{"compound": "(Sc, Mo) co-doped monoclinic HfO₂ (P21/c) with 12.5% Sc and 6.25% Mo on the cation sites", "system": "stress-free, one quasi-random Hf26Sc4Mo2O64 cell", "method": "DFT-HSE06", "remark": "not checked against measurements", "one third of the trace of the optical dielectric tensor": 4.43}
{"compound": "amorphous In-Ga-Zn oxide (In:Ga:Zn = 4:1:1)", "system": "O atom (bonded to 3 In and 1 Zn; 3.98 Å from the defect) at interstitial H (charge -1; as a hydroxyl; nearest metals Ga at 2.5 Å, Ga at 2.5 Å, In at 2.6 Å, In at 2.7 Å and In at 2.8 Å)", "method": "DFT-r2SCAN", "remark": "such values missed their lab check; a learned potential made the glass; the structure isn't a minimum in HSE06; metals trap two of the electrons, and in HSE06 such forms are almost never as stable as charge +1", "¹⁷O C_Q [MHz]": -2.08, "electric-field-gradient (EFG) asymmetry η": 0.37}
{"compound": "Ti2AlC", "space_group": "P63/mmc", "system": "Bi migration by the vacancy mechanism, on Al's site, paired with a vacancy of Al", "method": "DFT-r2SCAN", "magnetic moment of Bi at the transition state [μB]": 0.03, "saddle-point relaxation volume [Å³]": 7.5, "minimum Bi-Ti distance at the transition state [Å]": 2.90, "minimum Bi-Al distance at the transition state [Å]": 3.00}
{"compound": "cyclo[C(CHCO)CHCHCHCH]* → cyclo[C(CH)CHCHCHCH]* + CO* on the Rh(100) surface", "method": "harmonic transition-state theory on r²SCAN+rVV10//rev-vdW-DF2", "remark": "the same calculation in rev-vdW-DF2 missed its lab check on barriers", "lg(k_fwd/s⁻¹) at 200 °C": 7.4, "lg(k_fwd/s⁻¹) at 300 °C": 8.5, "lg(k_fwd/s⁻¹) at 400 °C": 9.3, "common logarithm of the rate constant of the back reaction in s⁻¹ per site, at 300 °C and unit coverages": 2.7}
{"compound": "am-InGaZnO₄ with a surface OH concentration of 6.9 per nm²", "system": "Cl atom (in Cl2HOTi; bonded to Ti; one of 2 alike) of the adsorbed product of the step O-TiCl3* + H2O → O-TiCl2(OH)* + HCl (earlier: TiCl4 binds at O-H and loses Cl as HCl), coverage 0.86 per nm²", "method": "PBEsol ΔSCF on r²SCAN+rVV10 geometries", "remark": "not checked against measurements; one small patch, and a learned potential made the glass; the surface is metastable, as it has a lower form; the product may have lower forms", "Cl 2p3/2 BE shift (reference: Cl attached to Ti in TiCl₄ vapor) [eV]": -2.60}
{"compound": "amorphous oxide of Ga and Zn in the atomic ratio 1:2", "system": "84 O atoms, defect-free, quenched sample 6", "method": "HSE06 on r²SCAN geometries", "remark": "such values missed their lab check; a learned potential made the glass", "absolute oxygen-17 quadrupolar coupling C_Q averaged over all oxygen atoms [MHz]": 3.77, "¹⁷O QCC C_Q (mean magnitude over the 42 oxygen atoms coordinated to 3 metal centers) [MHz]": 4.85, "¹⁷O QCC C_Q (mean magnitude over the 42 oxygen atoms coordinated to 4 metal centers) [MHz]": 2.69}
{"compound": "α-cristobalite SiO₂(101) surface with 4.9 single silanol groups per nm²", "system": "B atom (in C4H10BO2; bonded to 2 O, and to O of the surface) of the adsorbed product of the step O-H* + B(OEt)3 → O-B(OEt)2* + EtOH, coverage 0.61 per nm²", "method": "PBEsol ΔSCF on r²SCAN+rVV10 geometries", "remark": "not checked against measurements; the product may have lower forms", "core-level B 1s binding-energy shift (relative to B bonded to 3 O in gaseous B(OEt)3) [eV]": 0.60}
{"compound": "bond scission in Ta(CH₃O)₄(NH₂)* to give Ta(CH₃O)₃(NH₂)* and CH₃O* on the N-terminated ε-TaN(10-11) slab", "method": "r²SCAN+rVV10//rev-vdW-DF2", "remark": "the same calculation in rev-vdW-DF2 missed its lab check; a bond is so stretched that an adsorbate may be little more than its pieces", "reaction barrier measured from the adsorbed reactant [eV]": 0.07}
{"compound": "Ni(CO)₄* → Ni(CO)₃* + CO* over NiAl(110) terminated by Al and Ni, H precoverage 10.7 nm⁻²", "system": "0.94 nm² cell", "method": "optB88-vdW//rev-vdW-DF2", "remark": "the same calculation in rev-vdW-DF2 missed its lab check on clean surfaces' barriers; the saddle has no imaginary mode on a rigid slab; the layer rearranges into a higher form than its reference, and a lower one may exist; the clean surface was searched harder than the layer; the clean surface's value is doubtful", "ΔETS relative to the clean surface (gas-phase reference for both) [eV]": 1.26}
{"compound": "bare InAs(110) surface", "system": "band of the rock of CH3 bonded to Si (mixed with the antisymmetric Si-C stretch of CH3 bonded to Si; the 2nd highest in wavenumber of 3 such; 2 modes per cell) at the reacting site after the step SiMe3(NMe2) → SiMe3* + NMe2*, 1.6 nm² cell", "method": "DFT-PBEsol", "remark": "not checked against measurements; the product may have lower forms", "integrated IR absorption intensity per cell, polarised along the surface normal [km/mol]": 1.0}
{"compound": "non-crystalline La₂Si₂O₇", "system": "reaction La-O + NH3 → La-NH2 + H-O of one molecule with one La-O bond, at one 2.68 Å bond picked as typical, with the attacked La bonded to 7 O, and the leaving O to 1 Si and 3 La at angles of 88°, 102° and 105° to the bond", "method": "PBE0-D3(BJ) on r²SCAN+rVV10 geometries", "remark": "not checked against measurements; a learned potential made the glass; other bonds change too; the search is unsure in glasses with a metal; includes a lasting rearrangement of the glass", "pre-reactive complex energy relative to the separated reactants (free molecule and empty glass) [eV]": 0.86}
{"compound": "fragmentation of adsorbed SiHCl₃ into adsorbed SiHCl₂ and one chlorine adatom on the Si-terminated (111) face of C54 TiSi₂ precovered with fluorine at an areal density of 13.2 atoms/nm²", "system": "1.36 nm² cell", "method": "harmonic transition-state theory on optB88-vdW//rev-vdW-DF2", "remark": "the same calculation in rev-vdW-DF2 missed its lab check on clean surfaces' barriers; the surface itself rearranges; counts from the reactant's rearranged layer; the search may have missed a lower arrangement of the layer; may include a further rebuilding of the surface; the layer is metastable; may be too fast, as any rise to the separated fragments isn't counted; further bonds break past the saddle", "common logarithm of the reaction probability per surface collision from the gas phase at 300 °C, layer blocking not included": -22.2}
{"compound": "Si vacancy near the interface of nitrided SiO2 on Si0.75Ge0.25(110) strained to Si", "system": "2.7 Å into the Si0.75Ge0.25 from interface 1, at a site bonded to 2 Ge + 2 Si", "method": "HISS", "remark": "one site in one model; one charge is only metastable; a nearby site is lower; a lower state of another sort isn't counted; includes a wider rearrangement of the stack; its rebonding leaves an atom further out short of a bond; not converged with the cell's size; the same calculation in HSE06 missed its lab check", "defect transition level (+2/+1) above EV of Si₀.₇₅Ge₀.₂₅ [eV]": -0.21}
{"compound": "IrSi", "space_group": "Pnma", "system": "Si migration by the vacancy mechanism, self-diffusion, axes b < a < c", "method": "PBEsol on r²SCAN geometries", "remark": "not checked against measurements; activation energies built on it missed their lab check", "migration barrier Em (∥ [010]) [eV]": 1.17, "upper bound on the migration barrier for three-dimensional diffusion [eV]": 1.56}
{"compound": "amorphous In₂O₃ (a-In₂O₃)", "system": "72 In atoms, defect-free, quenched sample 7", "method": "HSE06 on r²SCAN geometries", "remark": "such values missed their lab check, which had only other elements; a learned potential made the glass", "mean absolute ¹¹⁵In quadrupolar coupling constant C_Q over all sites [MHz]": 214, "magnitude of the ¹¹⁵In quadrupole coupling constant C_Q averaged over the 6 atoms with 4 O nearest neighbors [MHz]": 264, "magnitude of the ¹¹⁵In quadrupole coupling constant C_Q averaged over the 32 atoms with 5 O nearest neighbors [MHz]": 238, "magnitude of the ¹¹⁵In quadrupole coupling constant C_Q averaged over the 34 atoms with 6 O nearest neighbors [MHz]": 183}
{"compound": "amorphous 2:3:1 indium-gallium-zinc oxide", "system": "O atom (bonded to 1 In and 2 Ga; to 2 In and 2 Ga without the defect; 2.56 Å from the defect) at interstitial H (charge -1; as a hydroxyl; nearest metals Zn at 2.4 Å, In at 2.5 Å, In at 2.5 Å, Ga at 2.7 Å and Ga at 2.7 Å)", "method": "DFT-r2SCAN", "remark": "not checked against measurements; a learned potential made the glass; metals trap two of the electrons, and in HSE06 such forms are almost never as stable as charge +1; without the cell's charged background, about 0.2 eV higher per unit of positive charge; with the core hole its sign may differ", "initial-state O 1s core-level shift (CLS) from the mean O binding energy in the defect-free film [eV]": 0.45, "initial-state chemical shift of the O 1s XPS binding energy from the same atom's defect-free value [eV]": -0.02}
{"compound": "amorphous oxide of In and Zn in the atomic ratio 1:3", "system": "O atom (bonded to 1 In and 3 Zn; 2.87 Å from the defect) at interstitial H (charge -1; as H on metal; nearest metals Zn at 1.6 Å, Zn at 1.9 Å, In at 2.2 Å, Zn at 3.0 Å and Zn at 3.1 Å)", "method": "DFT-r2SCAN", "remark": "not checked against measurements; a learned potential made the glass; usually not the lowest form at this charge; without the cell's charged background, about 0.2 eV higher per unit of positive charge; with the core hole its sign may differ", "initial-state O 1s core-level shift (CLS) from the mean O binding energy in the defect-free film [eV]": -0.10, "initial-state chemical shift of the O 1s XPS binding energy from the same atom's defect-free value [eV]": -0.05}
{"compound": "fluorinated monoclinic HfO₂(001) surface with 7.6 bridging fluorine atoms per square nanometre", "system": "recoil ejection of Hf from the surface, kick 25° from the outward normal at a random open azimuth to the Hf atom, which has 4 Hf-O and 2 Hf-F bonds to the surface and lies 1.13 Å below the highest atom, 1.06 nm² cell at 0 K, one trajectory after a recoil of 30.67 eV, the departing fragment being the kicked atoms with any ligands that hung on them, less any that have broken away", "method": "r²SCAN molecular dynamics", "remark": "may be off, as the trajectory didn't conserve energy well", "F_restore on the departing fragment, t = 10.81 fs [eV/Å]": 4.45, "F_restore on the departing fragment, t = 20.74 fs [eV/Å]": 4.75, "F_restore on the departing fragment, t = 31.24 fs [eV/Å]": 7.10, "F_restore on the departing fragment, t = 42.74 fs [eV/Å]": 7.98, "F_restore on the departing fragment, t = 57.71 fs [eV/Å]": 7.61, "F_restore on the departing fragment, t = 72.68 fs [eV/Å]": 7.61}
{"compound": "near-interface V_O–N defect in the o-Hf₀.₅Zr₀.₅O₂(100)/a-Al₂O₃ stack", "system": "0.0 Å into the amorphous Al2O3 from interface 1", "method": "DFT-HSE06", "remark": "one site in one model; a metastable level; this method missed its lab check", "thermodynamic transition level (+3/+2) with respect to the valence band maximum of orthorhombic Hf₀.₅Zr₀.₅O₂ [eV]": 1.63}
{"compound": "Zn₂SnO₄ (P₄₁₂₂) with 1.56% of the O atoms replaced by F (7.7×10²⁰ cm⁻³)", "system": "periodic array of neutral dopants, site beside 3 Zn and 1 Sn, at the undoped r2SCAN lattice, site symmetry 1, no spin-orbit coupling", "method": "TASK on r²SCAN geometries", "remark": "the same calculation in HSE06 missed its lab check; another form is close in energy, and other methods may prefer it", "EF − EV [eV]": 3.706, "doping-induced increase in optical bandgap [eV]": 0.805, "electron conductivity effective mass [m_e]": 0.419, "unscreened free-carrier plasma energy [eV]": 1.59}
{"compound": "OC(O)CCO adsorbed on the Ir (100) facet", "method": "rev-vdW-DF2", "net atoms-in-molecules (AIM) charge of the adsorbate [e]": -0.63, "change in work function due to adsorption of one adsorbate per 1.19 nm² [eV]": 0.23, "highest harmonic wavenumber of the adsorbate [cm^-1]": 2088}
{"compound": "gas-phase ion-pair formation e⁻ + Se(NH2)(OtBu) → Se(OtBu)⁺ + NH2⁻ + e⁻", "method": "PBE0-D3(BJ)//ωB97X-D3(BJ)", "remark": "not checked against measurements", "minimum energy thermochemically required for the reaction at 0 K [eV]": 10.12}
{"compound": "homogeneous gas reaction YCl₃ + CH₃ → YCl₂ + CH₃Cl (abstraction route)", "method": "transition-state theory with Eckart tunneling on PBE0-D3(BJ)//ωB97X-D3(BJ)", "remark": "not checked against measurements", "base-10 logarithm of the limiting high-pressure rate constant k∞ in cm³ molecule⁻¹ s⁻¹ at 100 °C": -30.7, "base-10 logarithm of the limiting high-pressure rate constant k∞ in cm³ molecule⁻¹ s⁻¹ at 200 °C": -26.1, "base-10 logarithm of the limiting high-pressure rate constant k∞ in cm³ molecule⁻¹ s⁻¹ at 300 °C": -23.2, "base-10 logarithm of the limiting high-pressure rate constant k∞ in cm³ molecule⁻¹ s⁻¹ at 400 °C": -21.4}
{"compound": "reaction Ru(EtCp)2* → Ru(cyclo[C(CHCH3)CHCHCHCH])(EtCp)* + H* on Al-terminated RuAl(100) precovered with 1.9 CH3CH(CH2)CH3 per nm²", "system": "1.61 nm² cell", "method": "harmonic transition-state theory on optB88-vdW//rev-vdW-DF2", "remark": "the same calculation in rev-vdW-DF2 missed its lab check on clean surfaces' barriers; any barrier to entering the layer is left out; may be too fast, as any rise to the separated fragments isn't counted", "common logarithm of the reaction probability per surface collision from the gas phase at 300 °C, layer blocking not included": -3.7}